Simulation summary

compound; space group; case; theory; remark; result
CsCuSe; P63/mmc; -; DFT-LDA; -; volume 26.0 A^3/atom
Ba2Sr2Sb2O; I4/mmm; -; DFT (PBEsol); -; enthalpy of formation -1.65 eV/atom
Pb₅HgSe₃Te₃; #156; -; HSE06 hybrid DFT; -; volume 30.7 A^3/atom
Ga₂Se₂Te; #109; -; DFT (PBEsol); -; m_h* (harmonic average over directions) 0.372 m_e
Ga₂SnGeO₇; #8; -; MACE-MPA-0 (machine-learned potential); -; enthalpy of formation -1.83 eV/atom
Ga₄AlAs₃Sb₂; #44; +1.5% biaxial strain parallel to (100); DFT (PBEsol); -; calculated electronic band gap 0.00 eV
hexagonal BaTiSe₃; -; +1% uniaxial deformation along [0001]; DFT (PBEsol); -; volume 24.8 A^3/atom
Cu2HgSiSeTe3; Cm; +1% biaxial strain in the (100) plane; r2SCAN meta-GGA; doubtful: the gap is so narrow that the bands may be crossed or inverted; calculated electronic band gap 0.14 eV